DFT results

formula, space group, system, method, "relative coherence contribution to the lattice thermal conductivity at 300 K (BTE, r2SCAN, one element's mass changed) [%]", relative weight of four-phonon processes in the scattering of heat-conducting phonons at 300 K after changing the mass of one atomic species (r2SCAN Boltzmann transport) [%], "mean free path Λ50 at which the normalized cumulative κ_lat reaches 0.5 (r²SCAN BTE, one element's mass modified, T = 300 K) [nm]", "κL along a at 300 K (BTE, r2SCAN, one element's mass modified) [W/mK]", "b-axis lattice thermal conductivity at 300 K (BTE, r2SCAN) with the atomic mass of one element changed [W/mK]", "κL along c at 300 K (r2SCAN BTE, mass of one atomic species changed) [W/mK]"
tetragonal Al2GeTe, I-42d, "temperature: 300, mass of: Al, mass: 69.7", "Boltzmann equation in r2SCAN+rVV10, with Al's mass set to 69.7", 1.00, 10.0, 124.2, 14.06, 14.06, 13.45
monoclinic Cu2HgSiTe3S, Cm, "temperature: 300, mass of: Si, mass: 72.6", "Boltzmann equation in r2SCAN+rVV10, with Si's mass set to 72.6", 6.05, 23.0, 28.3, 1.47, 1.34, 1.31
HgZn4S5, R3m, "temperature: 300, mass of: Hg, mass: 116.7", "Boltzmann equation in r2SCAN+rVV10, with Hg's mass set to 116.7", 5.70, 25.1, 13.2, 3.63, 3.63, 1.03
rhombohedral Ba2Zr7O16, R-3, "temperature: 300, grain: 20, mass of: Zr, mass: 178.5", "Boltzmann equation in r2SCAN, with Zr's mass set to 178.5", 12.74, 5.3, 38.5, 4.56, 4.56, 6.35
wolframite-type ScTaO4, -, "temperature: 300, mass of: Ta, mass: 92.9", "Boltzmann equation in r2SCAN, with Ta's mass set to 92.9", 4.52, 3.3, 30.4, 10.72, 7.73, 12.81
orthorhombic Hg2ZnTe3, Imm2, "temperature: 300, mass of: Hg, mass: 65.4", "Boltzmann equation in r2SCAN+rVV10, with Hg's mass set to 65.4", 8.44, 39.9, 22.5, 1.51, 1.31, 1.46
MgGa2SiN4, Pmn21, "temperature: 300, grain: 20, mass of: Ga, mass: 26.0", "Boltzmann equation in r2SCAN, with Ga's mass set to 26", 0.32, 2.0, 290.9, 97.55, 97.05, 104.68
tetragonal CuZn2AlTe4, I-42m, "temperature: 300, mass of: Te, mass: 79.0", "Boltzmann equation in r2SCAN, with Te's mass set to 79", 1.06, 13.3, 205.4, 8.98, 8.98, 9.12
orthorhombic Cd4Te3Se, Pmm2, "temperature: 300, mass of: Cd, mass: 24.3", "Boltzmann equation in r2SCAN+rVV10, with Cd's mass set to 24.3", 1.97, 26.6, 118.2, 5.36, 4.49, 4.90
tetragonal CaPbTe2, P4/mmm, "temperature: 300, mass of: Ca, mass: 207.2", "Boltzmann equation in r2SCAN, with Ca's mass set to 207.2", 4.83, 16.8, 8.4, 2.01, 2.01, 2.23
fluor-topaz (Al2SiO4F2), -, "temperature: 300, mass of: Si, mass: 72.6", "Boltzmann equation in r2SCAN, with Si's mass set to 72.6", 2.62, 2.1, 102.6, 26.78, 23.21, 26.33
tetragonal CdZn3S4, I-42m, "temperature: 300, mass of: Cd, mass: 65.4", "Boltzmann equation in r2SCAN, with Cd's mass set to 65.4", 1.05, 19.8, 254.8, 20.99, 20.99, 20.47
tetragonal Ga2GeO5, I41/amd, "temperature: 300, mass of: O, mass: 4.0", "Boltzmann equation in r2SCAN, with O's mass set to 4", 10.42, 14.1, 9.1, 8.05, 8.05, 2.53
CaAl2Si2-type BaMg2As2, P-3m1, "temperature: 300, mass of: Ba, mass: 40.1", "Boltzmann equation in r2SCAN, with Ba's mass set to 40.1", 1.24, 5.4, 28.6, 8.21, 8.21, 5.69
CdSnP2 chalcopyrite, -, "temperature: 300, mass of: Cd, mass: 56.2", "Boltzmann equation in r2SCAN+rVV10, with Cd's mass set to 56.2", 1.00, 21.0, 316.0, 23.42, 23.42, 25.78
tetragonal MgZn3Te4, I-42m, "temperature: 300, mass of: Mg, mass: 65.4", "Boltzmann equation in r2SCAN+rVV10, with Mg's mass set to 65.4", 1.06, 20.9, 318.9, 12.44, 12.44, 11.94